Calculated properties

formula  symmetry  case  theory  remark  result
Sr2AuCuP2  P-6m2  -  DFT (r2SCAN)  -  elastic constant C33 94.92 GPa; elastic constant C44 38.55 GPa; Poisson's ratio (Hill average) 0.253; longitudinal speed of sound in a polycrystal 4.505 km/s; transverse speed of sound in a polycrystal 2.593 km/s; elastic Debye temperature 305.8 K
NbPtS3Se  P3m1  -  rVV10  -  elastic constant C33 42.84 GPa; elastic constant C44 17.20 GPa; Poisson's ratio (Hill average) 0.248
AuK<sub>5</sub>As<sub>2</sub>  R-3m  -  DFT (r2SCAN)  -  elastic constant C33 53.71 GPa; elastic constant C44 3.88 GPa; Poisson's ratio (Hill average) 0.326; longitudinal speed of sound in a polycrystal 3.016 km/s; transverse speed of sound in a polycrystal 1.532 km/s; elastic Debye temperature 161.3 K
Mo<sub>5</sub>Ti<sub>3</sub>  P4/mmm  on the lattice of Ti3Co5  DFT (r2SCAN)  -  elastic constant C33 644.3 GPa; elastic constant C44 58.88 GPa; Poisson's ratio (Hill average) 0.390; longitudinal speed of sound in a polycrystal 7.286 km/s; transverse speed of sound in a polycrystal 3.099 km/s; elastic Debye temperature 446.0 K
WV<sub>4</sub>C<sub>4</sub>N  R-3m  -  DFT (r2SCAN)  -  elastic constant C33 580.2 GPa; elastic constant C44 199.3 GPa; Poisson's ratio (Hill average) 0.243; longitudinal speed of sound in a polycrystal 8.600 km/s; transverse speed of sound in a polycrystal 5.013 km/s; elastic Debye temperature 790.7 K
CuLuO<sub>2</sub>  P6<sub>3</sub>/mmc  -  BEEF-vdW  -  elastic constant C33 281.4 GPa; elastic constant C44 16.31 GPa; Poisson's ratio (Hill average) 0.352
HgAsP  P3m1  -  DFT (r2SCAN)  doubtful: it relaxed to a cell whose proportions differ from the given one's by over 8%  elastic constant C33 21.56 GPa; elastic constant C44 2.08 GPa; Poisson's ratio (Hill average) 0.285
CdCN<sub>2</sub>  R-3m  -  DFT (r2SCAN)  -  elastic constant C33 269.5 GPa; elastic constant C44 10.32 GPa; Poisson's ratio (Hill average) 0.390; longitudinal speed of sound in a polycrystal 5.234 km/s; transverse speed of sound in a polycrystal 2.219 km/s; elastic Debye temperature 315.2 K
PbTaBa<sub>2</sub>O<sub>6</sub>  P4/mmm  -  hybrid DFT (HSE06)  -  elastic constant C33 192.3 GPa; elastic constant C44 50.92 GPa; Poisson's ratio (Hill average) 0.255; longitudinal speed of sound in a polycrystal 5.057 km/s; transverse speed of sound in a polycrystal 2.899 km/s; elastic Debye temperature 385.4 K
Ga<sub>2</sub>Ni<sub>4</sub>YLa  P-6m2  -  DFT (PBEsol)  -  elastic constant C33 111.4 GPa; elastic constant C44 26.22 GPa; Poisson's ratio (Hill average) 0.324; longitudinal speed of sound in a polycrystal 4.419 km/s; transverse speed of sound in a polycrystal 2.256 km/s; elastic Debye temperature 294.1 K
LaCoAl6  P4/mmm  -  hybrid DFT (HSE06)  -  elastic constant C33 166.0 GPa; elastic constant C44 54.02 GPa; Poisson's ratio (Hill average) 0.248; longitudinal speed of sound in a polycrystal 6.385 km/s; transverse speed of sound in a polycrystal 3.695 km/s; elastic Debye temperature 462.2 K
Ag<sub>2</sub>Ta<sub>3</sub>  I4/mmm  -  DFT (PBEsol)  -  elastic constant C33 249.0 GPa; elastic constant C44 91.83 GPa; Poisson's ratio (Hill average) 0.320; longitudinal speed of sound in a polycrystal 4.368 km/s; transverse speed of sound in a polycrystal 2.246 km/s; elastic Debye temperature 290.3 K
RbCuSe  P63/mmc  -  DFT (PBEsol)  -  elastic constant C33 53.56 GPa; elastic constant C44 17.18 GPa; median energy of the optical transitions 3.339 eV; Poisson's ratio (Hill average) 0.252; longitudinal speed of sound in a polycrystal 3.792 km/s; transverse speed of sound in a polycrystal 2.185 km/s
Ti6Ge2Pt  P-62m  -  DFT (PBEsol)  -  elastic constant C33 171.7 GPa; elastic constant C44 90.83 GPa; Poisson's ratio (Hill average) 0.301; longitudinal speed of sound in a polycrystal 5.749 km/s; transverse speed of sound in a polycrystal 3.070 km/s; elastic Debye temperature 404.9 K
TiTa<sub>2</sub>Sr<sub>3</sub>O<sub>9</sub>  P-3m1  -  DFT (r2SCAN)  -  elastic constant C33 297.9 GPa; elastic constant C44 118.5 GPa; Poisson's ratio (Hill average) 0.274; longitudinal speed of sound in a polycrystal 6.742 km/s; transverse speed of sound in a polycrystal 3.764 km/s; elastic Debye temperature 533.9 K
BiAt<sub>3</sub>  R-3  -  rev-vdW-DF2  -  elastic constant C33 18.84 GPa; elastic constant C44 6.23 GPa; Poisson's ratio (Hill average) 0.268